Simulation summary

Within DFT-r2SCAN, tetragonal LaMgPd2Al (P4/nmm) is found to have an unscreened Drude ħω_p of 4.50 eV, a minimum unscreened plasma energy over polarizations of 4.21 eV, a lowest plasmon frequency of 10.92 eV, a plasmonic figure of merit −ε′/ε″ at 633 nm of 0.66, a total solar absorptance of an opaque surface of 34 % and a luminous transmittance T_lum for a 10 nm thin film of 37 %. Within r²SCAN+U, monoclinic Ba3ZnMo2O9 (C2) is found to have a normalized volume derivative of the magnetic moment, (V/M)(dM/dV) of 0.54 and a bulk modulus (K) of 139 GPa.